Cu1 Ge1 Sb1 Te1 (space group R3m, no. 160), [0001], [11-20] shear strain component = +2.4% by PET-OMAD-S (machine-learned potential) → lowest zone-center optical phonon frequency (negative if imaginary) 35.00 cm^-1